Simulation summary

* aluminum chromium sulfide (Al3CrS6) (space group R3, #146), at 600 K: r2SCAN cutoff frequency for 50% of the phonon heat transport in 100 nm grains 96 cm^-1, cutoff frequency for 90% of the phonon heat transport in 100 nm grains 240 cm^-1
* Sc2Se3 (space group Immm), at 300 K: r2SCAN cutoff frequency for 50% of the phonon heat transport in 100 nm grains 86 cm^-1, cutoff frequency for 90% of the phonon heat transport in 100 nm grains 176 cm^-1
* rubidium palladium telluride (Rb2PdTe2) (space group Immm, #71), at 300 K: r2SCAN+rVV10 cutoff frequency for 50% of the phonon heat transport in 100 nm grains 36 cm^-1, cutoff frequency for 90% of the phonon heat transport in 100 nm grains 73 cm^-1
* BaSr3S4 (space group Cmmm), at 300 K: r2SCAN+rVV10 cutoff frequency for 50% of the phonon heat transport in 100 nm grains 73 cm^-1, cutoff frequency for 90% of the phonon heat transport in 100 nm grains 143 cm^-1